DFT results

| Crystal | Space group | Case | Method | Remark | Electron effective mass m* [m₀] | experiment |
|---|---|---|---|---|---|---|
| HfSiC2 | R3m | - | PBE | doubtful | 0.45 | - |
| YInN2 | R-3m | in the unit cell of ScInN2 | rev-vdW-DF2 | - | 0.34 | - |
| Li4InVO6 | Cm | - | LDA | doubtful | 4.12 | - |
| CuGaW2O8 | P2 | (100)-plane biaxial strain: +0.75% | PBEsol | - | 1.53 | - |
| Pb3S2Se | I4/mmm | +2.4% biaxial strain in the (001) plane | WC | - | 0.15 | - |
| antifluorite Na2Se | Fm-3m | +2% biaxial strain in the (110) plane | PBEsol | - | 0.22 | - |
| ScGe2SbTe5 | P3m1 | (0001)-plane biaxial strain: -0.75% | rev-vdW-DF2 | doubtful | 0.46 | - |
| germanium difluoride | Pnma | (001)-plane biaxial strain: +0.75% | revPBE+D3(BJ) | - | 1.05 | - |
| Pb2CuTeO6 | I4/m | +2% biaxial strain in (001), no Poisson relaxation | r2SCAN | - | 1.58 | - |
| CaSrSn2O6 | Amm2 | - | r²SCAN+D3(BJ) | - | 0.24 | - |
| NaNbO2S | P4/mmm | pressure: 20 GPa | BLYP | doubtful | 0.20 | - |
| Rb4Br3Cl | Pm-3m | - | PBE | - | 0.40 | - |
| Pb4Nb2O9 | P-3m1 | pressure: 8 GPa | PBEsol | - | 0.60 | - |
| titanium dioxide | P3221 | - | PBEsol | - | 1.15 | TiO2 (anatase, I41/amd): electron mass = 1 m_e (approximate) |
| Li7TaO6 | R3 | - | PBE | doubtful | 2.40 | - |
| WSeTe | P-6m2 | - | r²SCAN+D3(BJ) | - | 0.43 | - |
| PbTiO3 | - | sheet | PBEsol | doubtful: the cell may not be fully relaxed | 2.79 | - |
| lithium metagermanate | Cmc21 | (010)-plane biaxial strain: -0.5% | PBE | - | 0.53 | - |
| TiSn2S5Se | P3m1 | in the unit cell of HfSn2S5Se | PBE+D3(BJ) | doubtful: the gap is so narrow that the bands may be inverted | 0.46 | - |
| In2Sc4GaN7 | Imm2 | - | SCAN | - | 0.39 | - |
| La2S2Te | I4/mmm | pressure: 4 GPa | PBEsol | doubtful | 0.44 | - |
| Ba2HgB2O6 | R-3m | - | mBJ | - | 0.52 | - |
| Mg4SSeTe2 | Amm2 | - | PBEsol | - | 0.21 | - |
| AgHgBiS3 | Cc | - | mBJ | - | 0.77 | - |
| WMoSeTe3 | P3m1 | (0001)-plane biaxial strain: +1% | rev-vdW-DF2 | doubtful | 0.81 | - |
| Ge2HfTiO6 | Pmm2 | - | RPBE | - | 0.46 | - |
| ScZnAlO4 | R3m | - | mBJ | - | 0.81 | - |
| InAsAlN3 | P21 | - | PBEsol | doubtful | 0.58 | - |
| Mg3ZnO4 | Imm2 | +2% uniaxial strain along [100] | PBE | - | 0.31 | - |
| TeSi3O8 | C2 | - | PBEsol | doubtful | 4.41 | - |
| YSc3InN5 | Cm | (010)-plane biaxial strain: -1.5% | PBE | - | 0.39 | - |
| GeSi2N4 | P21/m | - | PBE+D3 | doubtful | 0.51 | - |